Crystal, Symmetry, Case, Theory, Result
K2CaGeO4, I-4, -, SevenNet-l3i5 (machine-learned potential), volume per atom 18.4 A^3/atom
rhombohedral BFO, -, -1% equibiaxial strain in (0001), DFT-HSE06, calculated band-gap energy 3.53 eV